Simulation summary

| formula | case | method | remark | result |
|---|---|---|---|---|
| baddeleyite-type hafnium(IV) oxide | Si_{Hf}–v_{Hf} center, charge -3, spin 1/2, about C1 symmetry, nucleus: O with 2 Hf at 2.11 to 2.21 Å, with the most spin | HSE | - | ¹⁷O A-tensor eigenvalue of smallest magnitude 86.8 MHz; ¹⁷O HFC principal value Aii (second largest in magnitude) 87.4 MHz; largest-magnitude principal value of the ¹⁷O hyperfine tensor -302 MHz; core-polarisation term of the isotropic ¹⁷O HFCC 111 MHz |
| Mo(C6H6)(CO)2(a) → Mo(C6H6)(CO)(a) + CO(a) on the molybdenum (110) surface | - | rev-vdW-DF2 | the saddle has no imaginary mode on a rigid slab; the barrier may be too low, as DFT didn't follow the whole path | Mo-C bond length in the transition state (breaking bond) 3.22 Å; net atomic Bader charges summed over the adsorbate in the transition state -1.99 e; ZPE(TS) − ZPE(reactant state) -0.02 eV |